compound & method & remark & result \\
\hline
lone Sn ad-atom directly on GaN(10$\bar{1}$0), with no layer in between & transition-state theory on HSE06//r2SCAN+rVV10 with r2SCAN+rVV10's prefactor & the same calculation in r2SCAN+rVV10 missed its lab check on barriers; the program warned about an electronic state; assumes that the spin changes freely along the path & rate per path of hopping in the second easiest direction (25 °C) 6.6e-15 s⁻¹; rate per path of hopping in the second easiest direction (100 °C) 1.5e-09 s⁻¹; rate per path of hopping in the second easiest direction (250 °C) 0.0019 s⁻¹; rate per path of hopping in the second easiest direction (400 °C) 4.5 s⁻¹ \\
single Ti adatom on the V(110) surface & transition-state theory on PBEsol & the same calculation in r2SCAN+rVV10 missed its lab check on barriers; only a scale, as the barrier is under 3 kT & rate per path of hopping in the second easiest direction (400 °C) 3e+11 s⁻¹ \\
isolated Co atom on the clean (10$\bar{1}$0) surface of wurtzite-phase ZnO & transition-state theory on HSE06//r2SCAN+rVV10 with r2SCAN+rVV10's prefactor & the same calculation in r2SCAN+rVV10 missed its lab check on barriers; functionals disagree on its spin & rate per path of hopping in the second easiest direction (25 °C) 1.3e-10 s⁻¹; rate per path of hopping in the second easiest direction (100 °C) 4.5e-06 s⁻¹; rate per path of hopping in the second easiest direction (250 °C) 0.65 s⁻¹; rate per path of hopping in the second easiest direction (400 °C) 480 s⁻¹ \\
single Cu adatom on the Ag(110) surface & transition-state theory on PBEsol with r2SCAN+rVV10's prefactor & the same calculation in r2SCAN+rVV10 missed its lab check on barriers & rate per path of hopping in the second easiest direction (25 °C) 1.3e-09 s⁻¹; rate per path of hopping in the second easiest direction (100 °C) 2.6e-05 s⁻¹; rate per path of hopping in the second easiest direction (250 °C) 2.0 s⁻¹; rate per path of hopping in the second easiest direction (400 °C) 1000 s⁻¹ \\
isolated W atom adsorbed on Ru(0001) covered by two pseudomorphic Mo overlayers & transition-state theory on RPBE & not checked against measurements; the adatom is partly embedded, or the surface buckles under it; the added element's arrangement is assumed; the prefactor is assumed, and may be tenfold off & rate per path of hopping in the second easiest direction (25 °C) 1.2e+06 s⁻¹; rate per path of hopping in the second easiest direction (100 °C) 3.4e+07 s⁻¹; rate per path of hopping in the second easiest direction (250 °C) 1.6e+09 s⁻¹; rate per path of hopping in the second easiest direction (400 °C) 1.5e+10 s⁻¹ \\
a single O adatom on bare InAs(110) & transition-state theory on r2SCAN+rVV10 & this method missed its lab check on barriers; the saddle lies beneath the surface & rate per path of hopping in the second easiest direction (25 °C) 5.6e-17 s⁻¹; rate per path of hopping in the second easiest direction (100 °C) 4e-11 s⁻¹; rate per path of hopping in the second easiest direction (250 °C) 0.00019 s⁻¹; rate per path of hopping in the second easiest direction (400 °C) 0.98 s⁻¹ \\
a single O adatom on Cu(110) & transition-state theory on RPBE with r2SCAN+rVV10's prefactor & the same calculation in r2SCAN+rVV10 missed its lab check on barriers & rate per path of hopping in the second easiest direction (25 °C) 2.1e+07 s⁻¹; rate per path of hopping in the second easiest direction (100 °C) 2e+08 s⁻¹; rate per path of hopping in the second easiest direction (250 °C) 2.5e+09 s⁻¹; rate per path of hopping in the second easiest direction (400 °C) 1e+10 s⁻¹ \\
single Si adatom on the W(100) surface & transition-state theory on r2SCAN+rVV10 & this method missed its lab check on barriers; the slab's magnetism may be an artefact & rate per path of hopping in the second easiest direction (25 °C) 1.9e-25 s⁻¹; rate per path of hopping in the second easiest direction (100 °C) 6.9e-18 s⁻¹; rate per path of hopping in the second easiest direction (250 °C) 2.9e-09 s⁻¹; rate per path of hopping in the second easiest direction (400 °C) 0.00018 s⁻¹ \\
single Na adatom on the Rh(110) surface & transition-state theory on r2SCAN+rVV10 with PBEsol's prefactor & this method missed its lab check on barriers; the slab's magnetism may be an artefact & rate per path of hopping in the second easiest direction (25 °C) 200000 s⁻¹; rate per path of hopping in the second easiest direction (100 °C) 5.4e+06 s⁻¹; rate per path of hopping in the second easiest direction (250 °C) 2.4e+08 s⁻¹; rate per path of hopping in the second easiest direction (400 °C) 1.9e+09 s⁻¹ \\
a single Fe adatom on bare AlN(10-10) & transition-state theory on PBEsol with r2SCAN+rVV10's prefactor & the same calculation in r2SCAN+rVV10 missed its lab check on barriers & rate per path of hopping in the second easiest direction (25 °C) 8.8e-13 s⁻¹; rate per path of hopping in the second easiest direction (100 °C) 8.6e-08 s⁻¹; rate per path of hopping in the second easiest direction (250 °C) 0.043 s⁻¹; rate per path of hopping in the second easiest direction (400 °C) 61 s⁻¹ \\
a single Ni adatom on bare RuO2(110) & transition-state theory on rev-vdW-DF2 & the same calculation in r2SCAN+rVV10 missed its lab check on barriers & rate per path of hopping in the second easiest direction (25 °C) 1.6e-11 s⁻¹; rate per path of hopping in the second easiest direction (100 °C) 1.1e-06 s⁻¹; rate per path of hopping in the second easiest direction (250 °C) 0.38 s⁻¹; rate per path of hopping in the second easiest direction (400 °C) 450 s⁻¹ \\
lone Si ad-atom directly on InP(110), with no layer in between & transition-state theory on HSE06//r2SCAN+rVV10 with r2SCAN+rVV10's prefactor & the same calculation in r2SCAN+rVV10 missed its lab check on barriers; the adatom is metastable, as it's lower once it enters or rearranges the surface & rate per path of hopping in the second easiest direction (25 °C) 0.62 s⁻¹; rate per path of hopping in the second easiest direction (100 °C) 270 s⁻¹; rate per path of hopping in the second easiest direction (250 °C) 270000 s⁻¹; rate per path of hopping in the second easiest direction (400 °C) 1.3e+07 s⁻¹ \\